LAK + Boltzmann transport gives CsCl-type RuAl(110) with 8.0 O atoms per nm², deposited at random and annealed (mean of 2 samples, 101 Å² surface cell) (remark: the same calculation in r2SCAN missed its lab check on pure metals) a diffuseness 1 - p of electron scattering (share of drift momentum lost, 0 if specular) of 0.756, an added resistivity times thickness per surface of a thick film (averaged over current directions) of 8.28 μΩ cm nm, an added resistivity times thickness per surface of a thick film (current along [001]) of 4.31 μΩ cm nm and an added resistivity times thickness per surface of a thick film (current along [1-10]) of 12.24 μΩ cm nm.
PBEsol + Boltzmann transport predicts that L12 Al3Lu(111) under a thin melt-quenched TiN layer (layer of 43 atoms per nm², mean of 2 samples, 120 Å² surface cell) (remark: the same calculation in r2SCAN missed its lab check on pure metals; a learned potential made the layer; so thin a layer can crystallize, which makes the result depend on the cell) has a diffuseness 1 - p of electron scattering (share of drift momentum lost, 0 if specular) of 0.802 and an added resistivity times thickness per surface of a thick film of 16.99 μΩ cm nm.
LAK + Boltzmann transport predicts that L12 Al3Lu(111) under a thin melt-quenched SiO2 layer (overlayer of 40 atoms/nm², configurational average (n = 2), 120 Å² surface supercell) (remark: the same calculation in r2SCAN missed its lab check on pure metals; a learned potential made the layer) has a diffuseness 1 - p of electron scattering (share of drift momentum lost, 0 if specular) of 0.828 and an added resistivity times thickness per surface of a thick film of 18.31 μΩ cm nm.
r²SCAN + Boltzmann transport gives hcp Ru(10-10) with an ordered adlayer of one O atom per primitive surface cell (cut with its top layer 0.78 Å above the next, primitive surface cell) (remark: this method missed its lab check; the layer's order was imposed; the layer has no moiré or disorder to scatter from) a diffuseness 1 - p of electron scattering (share of drift momentum lost, 0 if specular) of 0.462, an added resistivity times thickness per surface of a thick film (averaged over current directions) of 3.12 μΩ cm nm, an added resistivity times thickness per surface of a thick film (current along [1-210]) of 3.54 μΩ cm nm and an added resistivity times thickness per surface of a thick film (current along [0001]) of 2.70 μΩ cm nm.
LAK + Boltzmann transport predicts that fcc Cu(100) with 3.9 Cl atoms per nm², deposited at random and annealed (mean of 2 samples, 102 Å² surface cell) (remark: the same calculation in r2SCAN missed its lab check; the samples are probably one ordered structure) has a diffuseness 1 - p of electron scattering (share of drift momentum lost, 0 if specular) of 0.543 and an added resistivity times thickness per surface of a thick film of 6.19 μΩ cm nm.
PBEsol + Boltzmann transport gives C54 TiSi2(001) roughened by a compact island of about half a monolayer of its own atoms (157 Å² surface cell, with a the shortest axis and c the longest) (remark: the same calculation in r2SCAN missed its lab check on pure metals; the bare face reconstructs in this cell) a diffuseness 1 - p of electron scattering (share of drift momentum lost, 0 if specular) of 0.751, an added resistivity times thickness per surface of a thick film (averaged over current directions) of 12.40 μΩ cm nm, an added resistivity times thickness per surface of a thick film (current along [100]) of 13.42 μΩ cm nm and an added resistivity times thickness per surface of a thick film (current along [010]) of 11.36 μΩ cm nm.
LAK + Boltzmann transport gives the bare, flat (111) face of bcc molybdenum (smallest surface unit cell) (remark: the same calculation in r2SCAN missed its lab check) a diffuseness 1 - p of electron scattering (share of drift momentum lost, 0 if specular) of 0.943, an added resistivity times thickness per surface of a thick film of 11.21 μΩ cm nm, a diffuseness 1 - p of electron scattering (share of drift momentum lost, 0 if specular) (before relaxation) of 0.905 and an added resistivity times thickness per surface of a thick film (if it were fully diffuse) of 11.89 μΩ cm nm.
LAK + Boltzmann transport gives fcc Rh(111) under a thin melt-quenched Rh2O3 layer (layer of 45 atoms per nm², mean of 2 samples, 100 Å² surface cell) (remark: the same calculation in r2SCAN missed its lab check; a learned potential made the layer) a diffuseness 1 - p of electron scattering (share of drift momentum lost, 0 if specular) of 0.877 and an added resistivity times thickness per surface of a thick film of 4.54 μΩ cm nm.